We ran PET-OMAD-S (machine-learned potential) on the cesium copper indium chloride Cs2CuInCl6 (No. 225) and found that its frequency of the lowest Γ-point optical mode (negative values denote imaginary frequencies) is 53.95 cm^-1.
We ran rVV10 on ordered PtS1.5Se0.5 (No. 6) (in the Sn2S3Se lattice) and found that its frequency of the lowest Γ-point optical mode (negative values denote imaginary frequencies) is 92.12 cm^-1.